## three-step thermal ALD cycle (Ti(CH3)Cl3 / SiH4 / H2) depositing TiSi2 on Si-terminated C49-TiSi2(021) with axes a < c < b, doses: 10 Pa for 2 s then 100 Pa for 10 s then 100 Pa for 10 s, with 5 s purges
a mean-field microkinetic model on rev-vdW-DF2 (worse than guessing on published processes) results
remark: this model missed its lab check; the model has no sink for the precursor's carbon, so any that stays limits growth; no growth of TiSi2, with solid SiC favoured; that may be false, as this functional puts deposition too far uphill
net Si gain per ALD cycle at a substrate temperature of 400 °C: 0.011 atoms/nm²
net Ti gain per ALD cycle at a substrate temperature of 400 °C: 0.0055 atoms/nm²